Formula  Symmetry  Functional  Calculated direct gap E_g,dir [eV]
tetragonal PtCa2Se  No. 123  DFT (LDA)  0.790